formula & symmetry & functional & remark & result \\
\hline
CaCsInO₃ & Cmcm, orthorhombic & DFT-r2SCAN & - & abs(C_Q) for Ca 0.603 MHz; highest Ca NQR frequency 0.119 MHz; zz component of the In electric-field-gradient tensor in its principal axis system -4.85 ×10²¹ V/m²; In-site field-gradient asymmetry parameter 0.60; abs(C_Q) for In 90.5 MHz; highest In NQR frequency 14.6 MHz \\
Ru₂TaV & P4/mmm, tetragonal & DFT-r2SCAN & - & V–Ru nearest-neighbor distance 2.54 Å; Ta–Ru nearest-neighbor distance 2.81 Å \\
CaMnO₂ & Fd3̄m, cubic & r2SCAN+U & - & E_form -2.61 eV atom⁻¹ \\
BaH₆Hf & P2/c, monoclinic & DFT-HSE06 & - & computed band gap E_g 3.61 eV \\
Ag₈CuZn₂ & C2/m, monoclinic & DFT-r2SCAN & - & small-sphere absorption in water over the 400–700 nm range 33 μm²/μm³; small-sphere absorption in water over the 700–1350 nm range 0.59 μm²/μm³ \\
K₂LiO₂₄P₃Ta₆ & P1, triclinic & DFT-r2SCAN & - & zz component of the Li electric-field-gradient tensor in its principal axis system 0.28 ×10²¹ V/m²; Li-site field-gradient asymmetry parameter 0.09; abs(C_Q) for Li 0.270 MHz; highest Li NQR frequency 0.135 MHz \\
Mg4Pt15Sn & P4/mmm & DFT-r2SCAN & - & average net Bader charge per Mg atom 1.66 e; average net Bader charge per Pt atom -0.53 e; average net Bader charge per Sn atom 1.23 e \\
Mg₃PdPt₂ & Cmmm, orthorhombic & DFT-r2SCAN & - & interband imaginary permittivity ε″ at 3 eV 8.8; interband imaginary permittivity ε″ at 5 eV 4.6 \\
Al₂Ca₂Cu₁₅ & R3̄m, rhombohedral & DFT-r2SCAN & - & abs(C_Q) for Al 2.09 MHz; highest Al NQR frequency 0.626 MHz \\
PuS₃Th₂ & C2/m, monoclinic & DFT-r2SCAN & - & average volume per atom 23.1 Å³/atom \\
vacancy-ordered double perovskite Br₆PtRb₂ & - & r2SCAN + SOC & - & valence-band spin splitting Δ_v 0.00 meV; coefficient α of the SOC-induced valence-band spin splitting 0.00 eV Å; spin-splitting energy ΔE (CB) 0.00 meV; conduction-band spin-splitting constant α 0.00 eV Å \\
CsBiMgTe3 & P21/m & r2SCAN+rVV10 & - & zz component of the Cs electric-field-gradient tensor in its principal axis system -3.26 ×10²¹ V/m²; Cs-site field-gradient asymmetry parameter 0.73; abs(C_Q) for Cs 0.270 MHz; highest Cs NQR frequency 0.055 MHz; zz component of the Bi electric-field-gradient tensor in its principal axis system -9.18 ×10²¹ V/m²; Bi-site field-gradient asymmetry parameter 0.01 \\
CFeLi₂NaO₇P & P2₁, monoclinic & r2SCAN+U & - & zz component of the C electric-field-gradient tensor in its principal axis system 3.05 ×10²¹ V/m²; C-site field-gradient asymmetry parameter 0.07; zz component of the P electric-field-gradient tensor in its principal axis system 1.13 ×10²¹ V/m²; P-site field-gradient asymmetry parameter 0.87 \\
NiAl5 & I4/mcm & DFT-r2SCAN & metallic, and in good metals electrons carry most of the heat & κ_el at 300 K from the Wiedemann–Franz relation 52 W/m·K; K/G 1.75; longitudinal sound velocity v_L 7.28 km/s; v_t 4.15 km/s; average sound velocity 4.61 km/s; Debye temperature T_D 551 K; theoretical minimum κ_L 1.4 W/m·K \\
AuBa₂PdSb₂ & P6̄m2, hexagonal & r2SCAN+rVV10 & - & interband imaginary permittivity ε″ at 3 eV 6.9; interband imaginary permittivity ε″ at 5 eV 6.7 \\
MnPd₅Sb & P4/mmm, tetragonal & DFT-r2SCAN & - & zz component of the Mn electric-field-gradient tensor in its principal axis system -0.26 ×10²¹ V/m²; Mn-site field-gradient asymmetry parameter 0.00; abs(C_Q) for Mn 2.07 MHz; highest Mn NQR frequency 0.621 MHz; zz component of the Sb electric-field-gradient tensor in its principal axis system -4.24 ×10²¹ V/m²; Sb-site field-gradient asymmetry parameter 0.00 \\
CaMnFeP2 & I-4m2 & DFT-r2SCAN & - & zz component of the Ca electric-field-gradient tensor in its principal axis system -0.67 ×10²¹ V/m²; Ca-site field-gradient asymmetry parameter 0.00; abs(C_Q) for Ca 0.663 MHz; highest Ca NQR frequency 0.142 MHz; zz component of the Mn electric-field-gradient tensor in its principal axis system 3.21 ×10²¹ V/m²; Mn-site field-gradient asymmetry parameter 0.00 \\
Cs₂Gd₆N₂Te₇ & C2/m, monoclinic & r2SCAN+rVV10 & - & linear pressure coefficient of E_g -69.7 meV/GPa; computed hydrostatic deformation potential of the gap (dE_g/dlnV) 2.37 eV; computed rate of change of the minimum vertical gap with the natural logarithm of volume 2.00 eV; logarithmic volume derivative of the magnetic moment 0.01; hydrostatic bulk modulus 34.0 GPa \\
AuS₂Sc & C2/m, monoclinic & DFT-HSE06 & - & computed E_g (direct) 2.05 eV; computed band gap including spin-orbit coupling 1.77 eV; computed lowest direct bandgap including spin-orbit interaction 1.99 eV \\
CuMg₂Nb₂O₈ & C2/c, monoclinic & r2SCAN+U & - & mean Cu Bader volume 9.1 Å^3; mean Mg Bader volume 4.7 Å^3; mean Nb Bader volume 9.3 Å^3; mean O Bader volume 13.4 Å^3 \\
RbKPtC2 & P3m1 & DFT-r2SCAN & - & mean Rb Bader volume 29.5 Å^3; mean K Bader volume 23.5 Å^3; mean Pt Bader volume 37.2 Å^3; mean C Bader volume 16.9 Å^3 \\
Ti7Al & Fm-3m & DFT-r2SCAN & - & Ti–Al nearest-neighbor distance 2.89 Å; closest Ti–Ti contact distance 2.89 Å \\
F₂H₄NO₂P & Pnma, orthorhombic & r2SCAN+rVV10 & - & mean N Bader volume 15.0 Å^3; mean H Bader volume 2.5 Å^3; mean P Bader volume 2.9 Å^3; mean O Bader volume 18.1 Å^3; mean F Bader volume 15.8 Å^3 \\
K₂O₈RbV₂Y & P3̄m1, trigonal & DFT-r2SCAN & - & bulk modulus B_0 51 GPa \\